| Compound | Space group | System | Method | Remark | Result |
|---|---|---|---|---|---|
| clean Ge(001)-(2×1) apart from the reaction site | - | reaction SiHCl2* → SiHCl* + Cl* (decomposition of an adsorbed fragment; the group's Cl moves to a surface Ge atom that is bonded to its site, and its Si atom bonds to a surface Ge atom that is bonded to its site) at neighbouring atoms of two dimers in one row (Ge-SiHCl2 and Ge-H), 2.56 nm² surface cell | transition-state theory on HSE06-D3(BJ)//r2SCAN+rVV10 | r2SCAN+rVV10 missed its lab check on barriers; a state with two lone dangling bonds may have a lower, spin-polarized form; the reference surface relaxed to a lower form | log₁₀ of the first-order rate constant for barrier crossing at 300 °C, in s⁻¹ 4.5; log₁₀ of the first-order rate constant for barrier crossing at 400 °C, in s⁻¹ 5.7; log₁₀ of the first-order rate constant for barrier crossing at 500 °C, in s⁻¹ 6.6 |
| gas-phase oxidative addition Rh(EtCp) + HI → RhH(EtCp)I | - | - | PW6B95-D3(BJ)//ωB97X-D3(BJ) | the same calculation in ωB97M-V missed its lab check on activation energies | TS enthalpy relative to isolated reactants (triplet surface, T = 298 K) -67.8 kJ mol⁻¹ |
| alpha-gallium(III) nitride | - | nitrogen interstitial adjacent to a scandium-for-gallium substitution, charge +1, spin 1, about Cs symmetry, nucleus: Ga with 4 N at 1.90 to 1.93 Å, 1.93 Å from the atom with the most spin | PBEsol on HSE06 geometries | - | ⁶⁹Ga quadrupolar coupling constant C_Q 38.9 MHz; spin density integrated over the atom's Voronoi cell 0.043 electrons |
| Ge on Ga's site with added H near the interface of Si3N4 on the polar faces of GaN | - | 3.2 Å into the GaN from its (0001) gallium-face interface with Si3N4 (interface 1) | HISS | one site in one model; the passivant doesn't stay bonded at the defect; not checked against measurements | ΔE(passivation) with H2 molecules as the source or sink of atoms, for ε_F at midgap in GaN (negative values exothermic) 0.61 eV |
| bare monoclinic HfO2(001) | - | O atom (bonded to C and Al, and to Hf of the surface) of intact adsorbed AlMe2(OiPr), coverage 0.95 per nm² | r2SCAN ΔSCF on r2SCAN+rVV10 geometries | its lab check passed, but had no case like this; the surface is metastable, as it has a lower form; at best metastable, as a reacted form is lower; a bond of the surface opens | O 1s core ionization energy (relative to the vacuum level of the surface with no adsorbate, calibrated using one experimental peak) 537.56 eV; oxygen 1s core-electron binding energy shift (ΔCEBE) from the same level in the substrate 1.51 eV; initial-state term of ΔE_B(O 1s) relative to the substrate line 0.81 eV; O 1s final-state shift vs. the substrate line 0.70 eV |
| β-Si3N4(0001) with a NH2 coverage of 6.0 nm⁻² and a NH coverage of 6.0 nm⁻² | - | etch step (*N)2(*NH)Si(NH2) + HF(g) → (*N)(*NH)SiF(NH2) + *NH (HF breaking the Si-N back bond (to *N), with a neighbouring group of the surface as the proton's relay), 1.50 nm² surface cell | ωB97M-V//r2SCAN+rVV10 | not checked against measurements | reaction energy relative to the separated reactants -0.19 eV; reaction energy ΔE = E(product) − E(separated reactants), most favorable site found -0.28 eV |
| non-crystalline La2Si2O7 | - | reaction Si-O + NH3 → Si-NH2 + H-O of one molecule with one Si-O bond, at a 1.61 Å scissile bond chosen as representative, where the attacked silicon has 4 O ligands and the leaving oxygen binds 1 Si and 2 La at 95° and 139° to the bond | PBE0-D3(BJ) on r2SCAN+rVV10 geometries | barely checked against measurements; a learned potential made the glass; other bonds change too; probably about 0.2 eV too low, to judge by coupled cluster on molecules; the search is unsure in glasses with a metal; the attacked bond doesn't fully break | TS energy (relative to the isolated molecule and bare glass) 2.19 eV |
| clean cation-polar (A) InP(111)-2×2 surface | - | reaction As2(g) → As2* (adsorption of a growth species), 1.80 nm² surface cell | rev-vdW-DF2//r2SCAN+rVV10 | not checked against measurements | E_ads (negative for exothermic adsorption) -1.29 eV |
| HF2⁻-mediated Sn–O bond scission in the SnO2 model cluster Sn(OH)3-OSn(OH)3 in water | - | no added explicit water, 1 mol L⁻¹ etchant, pathway initiated by coordination of the incoming group at the metal | r2SCAN-D4/SMD//B3LYP-D4 | this method missed its lab check; includes the metal's uptake of water; the metal may hold too few waters; with so few waters the separated reactants lie too high, so the etchant seems too reactive; forms with a further bridge, which can be much lower, were left out | free energy of intermediate 3 with respect to the isolated reactants at 25 °C (bond not yet cleaved, metal bearing a new group other than water) -103.4 kJ mol⁻¹; ΔG(isolated reactants → Sn–O cleavage TS4) at 25 °C -61.3 kJ mol⁻¹ |
| Zn at the Σ3 symmetric tilt boundary with (112) boundary plane and [1-10] tilt axis in fcc Rh | - | solute on the Rh site 3.6 Å away from the interface plane, boundary area of 0.71 nm² per solute atom | r2SCAN meta-GGA | this method missed its lab check | E_seg vs. substitutional solute in bulk Rh (E_seg < 0: segregation favored) -0.09 eV |
| the aqueous cleavage of the Si-Si bond of SiH2(SiH3)-SiH3 (a cluster model of silicon) by HF2⁻ | - | 2 further explicit waters, etchant at 1 mol/L, associative path | LC-ωPBE-D3(BJ)/SMD//B3LYP-D4 | this method missed its lab check | reactant-complex free energy at 25 °C, referenced to the free reactants 29.8 kJ mol⁻¹; Gibbs free energy change at 25 °C from the separated reactants to transition state 1 (Si-F bond-forming step) 72.6 kJ mol⁻¹; ΔG of the first intermediate (adduct) vs. separated reactants at 25 °C 68.0 kJ mol⁻¹; G(INT2) − G(separated reactants) at 25 °C (bond broken, new group on the center) 111.6 kJ mol⁻¹; Gibbs energy ΔG at 25 °C of the third TS referenced to the separated reactants (Si–O bond formation accompanied by 2 hydrogen transfers) 115.4 kJ mol⁻¹; Gibbs energy ΔG of the post-reactive complex relative to the reactants at infinite separation (25 °C) -55.3 kJ mol⁻¹ |
| thermal ALD of Pt on Pt(111) from Pt(CH3)3Cp, then NH3, then H2 | - | doses: 10 Pa for 2 s then 100 Pa for 10 s then 100 Pa for 10 s, with 5 s purges | a mean-field microkinetic model on optB88-vdW//rev-vdW-DF2 (worse than guessing on published processes) | this model missed its lab check; the precursor already loosens a ligand as it lands; the model has no sink for the precursor's carbon, so any that stays limits growth; self-limited growth, with solid C favoured | net per-cycle Pt growth at 100 °C 0.52 atoms/nm²; net per-cycle Pt growth at 400 °C 1.6 atoms/nm² |
| h-BN | P63/mmc | O on N's site next to O on N's site, at the measured lattice, charge +1, spin 1/2, about Cs symmetry | DD-PBE0 on HSE06 geometries | - | sum of B atomic spin populations 0.79 electrons; sum of N atomic spin populations 0.11 electrons; sum of O atomic spin populations 0.11 electrons |
| gas-phase dissociative electron attachment e⁻ + YCl2(NEt2) → YCl2 + NEt2⁻ | - | - | CCSD(T)//ωB97X-D3(BJ) | not checked against measurements | thermochemical onset at 0 K 3.18 eV |
| InAlP2 | P-4m2 | interstitial Mo | HSE06 hybrid DFT | a lower state may be missing; this method missed its lab check on levels | emission linewidth at room temperature for hole capture by the 0 charge state 0.24 eV |
| non-crystalline Zr2Al2O7 | - | reaction Al-O + HCl → Al-Cl + H-O of one molecule with one Al-O bond, at a 1.81 Å scissile bond chosen as representative, where the attacked aluminum has 5 O ligands and the leaving oxygen binds 1 Al and 2 Zr at 101° and 125° to the bond | r2SCAN+rVV10 | a learned potential made the glass | calculated supercell bandgap at the Γ point prior to insertion of the molecule 3.92 eV |
| rocksalt magnesia | - | sodium-for-magnesium substitution adjacent to a nitrogen-for-oxygen substitution, charge +3, spin 1/2, about C1 symmetry, nucleus: O with 1 N at 1.36 Å, 3 Mg at 2.12 to 2.34 Å and 1 Na at 2.21 Å, 1.36 Å from the atom with the most spin | PBEsol on HSE06 geometries | - | isotropic hyperfine parameter a for ¹⁷O -7.57 MHz; anisotropic ¹⁷O hyperfine coupling constant b (A∥ = a + 2b) -28.6 MHz; oxygen-17 quadrupole coupling constant (QCC) -12.3 MHz; spin density integrated over the atom's Voronoi cell 0.164 electrons |
| intermediate of the gas-phase ligand exchange Ni(acac)2 + Al(CH3)3 → Ni(acac)(CH3) + Al(acac)(CH3)2 | - | triplet, with both the old and the new bonds; acac: acetylacetonate | ωB97X-D3(BJ) | - | Σq_Hirshfeld (atoms of reactant 1) 0.17 e; net spin population on the first reactant fragment 1.94 |
| layered hexagonal (held flat) GaN with Be on 4.17% of the cation sites and Hf on 4.17% of the cation sites | - | stress-free, one quasi-random Ga44Be2Hf2N48 cell | DFT-LDA | not checked against measurements | lattice constant a 3.275 Å; cell length c 4.688 Å |
| bare Al(111) surface | - | Si atom (in C3H9Si; bonded to 3 C, and to Al of the surface) of the adsorbed product of the step SiHMe3 → SiMe3* + H*, surface concentration Γ = 0.91 nm⁻² | PBEsol ΔSCF on r2SCAN+rVV10 geometries | its lab check passed, but had no case like this; the product may have lower forms | Si 2p3/2 core-level binding energy (CLBE, Fermi-level reference, aligned to one measured peak) 99.45 eV |
| fluorinated α-Al2O3(0001), with 10.2 F per nm² | - | ligand transfer F* + Hhfac → hfac* + HF, which hands hfac to a top Al atom (originally bonded to 2 O and 2 F), 1.37 nm² cell | rev-vdW-DF2//r2SCAN+rVV10 | not checked against measurements; the starting site has a lower form | lowest bound-state energy found, referenced to the separated reactants -1.12 eV; ΔE (most strongly bound state found → separated products) 0.66 eV |
| Au_Ti substitutional defect in amorphous Ru50Ti50 | - | site-averaged | RPBE on r2SCAN geometries | not checked against measurements; a learned potential made the glass; only 1 site gave a value | substitutional energy with respect to bulk gold and bulk titanium 0.88 eV |
| amorphous indium-gallium oxide (1:2 In:Ga) | - | In atom (bonded to 5 O; 2.58 Å from the defect) at interstitial H (charge +1; as a hydroxyl; nearest metals Ga at 2.5 Å, In at 2.6 Å, Ga at 2.6 Å, In at 2.7 Å and In at 2.9 Å) | HSE06 on r2SCAN geometries | such values missed their lab check, which had only other elements; a learned potential made the glass | ¹¹⁵In NQCC (C_Q) 231 MHz |
| ZrCp(NMe2)3 adsorbed on hydroxylated rutile SnO2(110), with 4.7 terminal OH and 4.7 bridging OH per nm² | - | molecularly adsorbed at 0.78 per nm² | r2SCAN+rVV10 | the gap nearly closes, so it's sensitive to the cell and method; at best metastable, as a reacted form is lower in r2SCAN+rVV10 | surface deformation energy 0.13 eV; deformation energy of the adsorbate 0.09 eV; E_int between the deformed adsorbate and surface -1.17 eV; nonlocal correlation contribution to the adsorption energy (dispersion) -0.68 eV |
| GaN (P63mc) with Ca on 6.25% of the Ga sites (2.7×10²¹ cm⁻³) | - | periodic array of neutral dopants, at the undoped r2SCAN lattice, no spin-orbit coupling | TASK on r2SCAN geometries | not checked against measurements | net magnetic moment per dopant 1 Bohr magnetons; Ca local moment 0.08 Bohr magnetons; magnetic moment μ_NN on the neighbors of Ca 0.72 Bohr magnetons |
| MoSi2 | I4/mmm | Ga migration by the interstitial mechanism | RPBE on r2SCAN geometries | not checked against measurements; may not be converged with the cell's size | solution energy at the highest saddle point, relative to bulk Ga 5.83 eV |
| α-cristobalite SiO2(101) with 4.9 single silanols per nm² | - | reaction O-H* + Co(MeCp)2 → O-Co(MeCp)* + MeCpH (first ligand exchange), 1.63 nm² cell | HSE06-D3(BJ)//r2SCAN+rVV10 with a ωB97M-V cluster correction | not checked against measurements | precursor-state adsorption energy before reaction (negative = bound) -0.91 eV; reaction energy excluding product desorption (separated reactants to adsorbed products) 0.46 eV |
| aqueous reaction with reactants H2O2 and AlCl2(SbH2)(H2O) and products H2O and AlCl2(OSbH2)(H2O) | - | in pure water, 1 M undissociated molecules, continuum solvation only | DLPNO-CCSD(T)/CBS//B3LYP-D4 plus ωB97M-V/SMD solvation | checked against only a few measurements | Δ_rG(25 °C) -447.5 kJ mol⁻¹ |
| (100) surface of β-ZrF4 with one ZrF4 unit added | - | reaction Zr* + 4 F* + 4 HCOOH(g) → Zr(HCOO)4(g) + 4 HF(g) at the added Zr atom (originally bonded to 6 F), 1.54 nm² surface cell | ωB97M-V//r2SCAN+rVV10 | r2SCAN+rVV10 missed its lab check on which materials etch | overall reaction energy, normalised to the number of atoms removed 2.73 eV |
| initially bare NiSi(010), in the setting Pnma, whose b is the shortest axis, after adsorbing 3.5 S per nm² | - | reaction H2S(g) → S(surface) + H2(g), 1.13 nm² cell | r2SCAN+rVV10 | not checked against measurements; a rebuilt layer, which a real surface needn't reach; the starting surface has a lower form | integral reaction energy at this coverage, averaged from zero coverage -2.03 eV |
| B4 zinc(II) oxide | - | vacant zinc site adjacent to a nitrogen-for-oxygen substitution, total magnetic moment 1 μB for q = 0 and 2 μB for q = -1, metastable configuration at q = 0 | r2SCAN meta-GGA | one charge is never the lowest (negative U); may be a broken-symmetry spin state; such energies were too low in their lab check | vertical emission energy for radiative capture of an electron by the defect in charge state 0 0.82 eV; vertical hole photoionization energy of the defect in charge state 0 0.44 eV |
| amorphous SiO2 with one OH group per six Si atoms (Si36O75H6 model) | - | reaction Si-OH + HBr → Si-Br + H2O of one molecule with one Si-OH bond, for cleavage of one typical Si–O bond of length 1.61 Å, Si center bound to 4 O, departing O bound to 1 H and 1 Si, Si–O–H angle 120° | rev-vdW-DF2 on r2SCAN+rVV10 geometries | not checked against measurements; the glass is a bond-switching model | reactant complex energy with respect to the isolated molecule and the empty glass 0.80 eV |